Calculated properties

a-Si3N4 with 4.3 NH2 sites/nm² and 4.3 NH sites/nm², band of the symmetric N-H stretch of hydrogen-bonded NH2 bonded to Si (mixed with the antisymmetric N-H stretch of weakly hydrogen-bonded NH2 bonded to Si; one mode per cell), 1.2 nm² cell
functional: PBEsol
remark: not checked against measurements; one small patch, and a learned potential made the glass
surface-normal component of the infrared intensity per cell: 2.2 km/mol

hydroxylated wurtzite ZnO(0001) (5.6 bridging OH/nm²), band of the O-H stretch of OH bonded to three Zn (one mode per cell) at the reacting site after the step O-H* + MoO2Cl2 → O-MoO2Cl* + HCl, 1.1 nm² cell
functional: rev-vdW-DF2
remark: not checked against measurements; the slab has an unscreened polarization field; the product may have lower forms
surface-normal component of the infrared intensity per cell: 9.3 km/mol

clean Si(001)-2×1, band of the umbrella of SiH3 bonded to Si (one mode per cell) at the reacting site after the step Si2H6(g) → Si2H5* + H* (at neighbouring atoms of two dimers in one row (bare Si and bare Ge)), 2.4 nm² cell
functional: rev-vdW-DF2
remark: not checked against measurements; the product may have lower forms
surface-normal component of the infrared intensity per cell: 0.3 km/mol

hydroxylated (010) surface of β-Ga2O3 with terminal and bridging OH densities of 5.8 and 5.8 nm⁻² respectively, band of the O-H stretch of hydrogen-bonded OH bonded to two Ga (the 4th highest in wavenumber of 4 such; 2 modes per cell), 1.4 nm² cell
functional: PBEsol
remark: not checked against measurements
surface-normal component of the infrared intensity per cell: 270 km/mol

hydroxyl-terminated α-Al2O3(0001) (15.3 μ-OH/nm²), band of the bend of OH bonded to two Al and Hf (the higher in wavenumber of 2 such; 2 modes per cell) at the reacting site before the step O-HfCl3* + H2O → O-HfCl2(OH)* + HCl (earlier: HfCl4 binds at O-H and loses Cl as HCl), 1.4 nm² cell
functional: rev-vdW-DF2
remark: not checked against measurements
surface-normal component of the infrared intensity per cell: 71 km/mol

Ge(100)-(2×1), with one OH and one H on each dimer, and every OH on the same side of the row, band of the torsion of OH bonded to Ge (one mode per cell) at the reacting site after the step O-H* + Hf(NMe2)4 → O-Hf(NMe2)3* + HNMe2, 1.3 nm² cell
functional: rev-vdW-DF2
remark: not checked against measurements; the product may have lower forms
surface-normal component of the infrared intensity per cell: 0.1 km/mol

amorphous SiO2 surface carrying 4.1 × 10¹⁴ OH/cm², band of the Si-O stretch of OH bonded to Si (mixed with the motion of the slab's own bonds; one mode per cell) at the reacting site before the step O-H* + O-SiCl3* → (O)2SiCl2* + HCl (earlier: SiCl4 binds at O-H and loses Cl as HCl), 1.5 nm² cell
functional: r2SCAN+rVV10
remark: not checked against measurements; one small patch, and a learned potential made the glass
surface-normal component of the infrared intensity per cell: 5.4 km/mol

(2×1)-reconstructed Si0.5Ge0.5(100) surface with each dimer atom capped by a single H, band of the antisymmetric N-C stretch of CH3 bonded to N (mixed with the skeletal bend at Hf bonded to three N and Si; rock of CH3 bonded to N; 3 modes per cell) at the reacting site after the step Si-H* + Hf(NMe2)4 → Si-Hf(NMe2)3* + HNMe2, 1.2 nm² cell
functional: rev-vdW-DF2
remark: not checked against measurements; one random arrangement of the alloy; the product may have lower forms
surface-normal component of the infrared intensity per cell: 15 km/mol

hydroxylated m-HfO2(-111) (2.3 terminal OH and 2.3 μ-OH per nm²), band of the O-H stretch of OH bonded to Hf (one mode per cell) at the reacting site before the step OH* + aniline → NHPh* + H2O, 1.3 nm² cell
functional: rev-vdW-DF2
remark: not checked against measurements
surface-normal component of the infrared intensity per cell: 12 km/mol

clean Si0.25Ge0.75(001)-2×1, band of the Si-H stretch of SiH bonded to two Ge and Si (one mode per cell) at the reacting site after the step SiH2Cl2(g) → SiHCl2* + H* (at the two atoms of one dimer (bare Si and bare Si)), 2.5 nm² cell
functional: PBEsol
remark: not checked against measurements; the product may have lower forms
surface-normal component of the infrared intensity per cell: 8.7 km/mol

AlN(0001) with H2O on one quarter of the topmost Al atoms and OH on all the others, band of the O-H stretch of hydrogen-bonded OH bonded to Al (one mode per cell), 1.0 nm² cell
functional: PBEsol
remark: not checked against measurements; the slab has an unscreened polarization field
surface-normal component of the infrared intensity per cell: 6.2 km/mol

uncovered (0001) face of cobalt, band of the antisymmetric C-H stretch of CH2 bonded to C and S (mixed with the antisymmetric C-H stretch of CH3 bonded to C; one mode per cell) at the reacting site after the step EtSH → SEt* + H* (EtSH dissociates at a bond to H), 0.8 nm² cell
functional: PBEsol
remark: not checked against measurements; the product may have lower forms
surface-normal component of the infrared intensity per cell: 0.9 km/mol